First-principles data

PBEsol run on Nb₅TaTe₆ (space group #189) finished: average volume per atom = 21 A^3/atom
PBEsol run on CsRbKSb (space group F-43m) finished: average volume per atom = 40 A^3/atom
AM05 run on HfMo₄Ta (space group #164), lattice parameters set to TaNbMo₄ values finished: density of states within about 0.2 eV of the Fermi energy = 0.710 states/eV per atom
PBEsol run on calcium dioxide (CaO₂) (space group #63) finished: formation enthalpy = -2.0 eV atom⁻¹; vs expt.: CaO2 (I4/mmm): formation enthalpy -652.7 kJ/mol, or -2.255 eV/atom (298 K)
PBEsol run on AuKS₂ (space group #127) finished: directionally averaged hole effective mass (harmonic mean) = 2.150 mₑ, Hill shear modulus = 13.10 GPa, E_Hill = 33.90 GPa, elastic constant C11 = 37.22 GPa, elastic constant C12 = 14.88 GPa
r2SCAN run on GePbSnTe₃ (space group #9) finished: formation enthalpy = -0.3 eV atom⁻¹
PBEsol run on Pb₂SSeTe₂Zn₂ (space group #6) finished: directionally averaged hole effective mass (harmonic mean) = 0.558 mₑ, Hill shear modulus = 19.07 GPa, E_Hill = 49.90 GPa, isotropic Poisson ratio (VRH) = 0.309, speed of sound (longitudinal, polycrystalline) = 3.183 km/s
r2SCAN+D3(BJ) run on AgAlGeS₂Se₂ (space group #5) finished: mean clamped-ion dielectric constant = 6.270, mean long-wavelength refractive index = 2.504
r2SCAN run on HfS₆Se₂Sn₃ (space group #166) finished: min. optical phonon freq. at Γ (imag. as negative) = 42.22 cm⁻¹, Tr(κ_L)/3 at 300 K = 3.401 W/m·K, c-axis phonon thermal conductivity κ_ph at T = 300 K = 4.272 W/m·K, Tr(κ_L)/3 at 300 K with zero isotopic mass variance = 3.431 W/m·K
PBEsol+DMFT run on Ba2RuRhGe2 (space group P-4m2) finished: maximum PM-phase persistent d-shell moment = 0.075 Bohr magnetons, highest instantaneous on-site magnetic moment of the d electrons = 1.430 Bohr magnetons, quasiparticle mass renormalisation = 1.042
HSE06 run on Cd₂Pb₂SSe₃ (space group #6) finished: formation enthalpy = -0.6 eV atom⁻¹
r2SCAN run on HfSe₂SnTe₂ (space group #164), -3.6% uniaxial strain parallel to [0001] finished: theoretical band-gap energy = 0.0 eV